DFT results

| Compound | Case | Theory | Remark | Result |
|---|---|---|---|---|
| gaseous SnCl3(O2CH) | name: trichloro(formato)tin | ωB97M-V//ωB97X-D3(BJ) | - | cation energy change on optimisation from the neutral molecule's geometry (cation isomerises) -1.17 eV; anion relaxation energy (E_relaxed − E_neutral geometry) -1.42 eV |
| transition state in the aqueous cleavage of the Si-O bond of SiH(SiH3)2-OH (a cluster model of silicon) by H3PO4 | 3 further explicit waters, etchant at 1 mol/L, direct path with no adduct; at this point: Si-O forms, Si-O breaks and 3 H transfers | B3LYP-D4/C-PCM | - | Si-O bond distance (bond to the leaving group) 1.815 angstrom; absolute value of the imaginary frequency 388 1/cm; forming Si–O bond distance 2.179 angstrom; angle between the forming bond and the leaving-group bond 178 deg |
| reaction of Zn(C2H5)2 with HCl to form Zn(C2H5)Cl and C2H6 in the gas phase | - | transition-state theory with Eckart tunneling on PW6B95-D3(BJ)//ωB97X-D3(BJ) | the same calculation in ωB97M-V missed its lab check on rates | base-10 logarithm of the limiting high-pressure rate constant k∞ in cm³ molecule⁻¹ s⁻¹ at 100 °C -16.1; base-10 logarithm of the limiting high-pressure rate constant k∞ in cm³ molecule⁻¹ s⁻¹ at 200 °C -15.5; base-10 logarithm of the limiting high-pressure rate constant k∞ in cm³ molecule⁻¹ s⁻¹ at 300 °C -15.1; base-10 logarithm of the limiting high-pressure rate constant k∞ in cm³ molecule⁻¹ s⁻¹ at 400 °C -14.8 |
| the gas-phase dissociative ionization e⁻ + Zn(OH)(iPr-amd) → Zn(OH) + iPr-amd⁺ (rearranged) + 2 e⁻ | iPr-amd: N,N'-diisopropylacetamidinato | B2GP-PLYP-D3(BJ)//ωB97X-D3(BJ) | not checked against measurements | Eth (thermochemical, 0 K) 9.25 eV |